Simulation summary

With r2SCAN (on a learned potential's structures, which DFT didn't relax again where its forces were small, with any size correction from that potential's own relaxations), we obtain for α-aluminum trifluoride a migration barrier for F by vacancies in all three directions of 0.59 eV.
With HSEsol, we obtain for GeNa2S4Sr (Fmm2) an energy of formation of -1.29 eV/atom.
With r2SCAN+rVV10, we obtain for a (010)-oriented CrMnSi2 surface (P2_1) a surface energy of 2.25 J/m2.
In experiments on SnO2 (P42/mnm), the cohesive energy is 1381.1 kJ/mol (atomisation enthalpy at 298 K). In experiments on SnO2 (cassiterite, P42/mnm), the density is 6.993 g/cm³. Calculations on stannic oxide (Pbca) with r²SCAN yield a density of 6.60 g/cm³, an energy above competing phases of 62 meV/atom and a cohesive energy of 4.75 eV/atom.
With G₀W₀@r2SCAN, we obtain for Li3Mg4NaO16Sb4 (C2) a theoretical excess of the least direct gap over the band gap by G0W0, before the exciton of 0.02 eV.
Calculations on KSe8V5 (C2/m) with r²SCAN yield a volume of 21.2 Å³/atom.
With r2SCAN+rVV10, we obtain for a (110)-oriented Bi2S12Si3Sr3 surface (Ia-3d) an ionization energy of 5.32 eV.
With r2SCAN+rVV10, we obtain for Cd2CuS4Tl (Pmn2_1) a volume of 23.4 Å³/atom.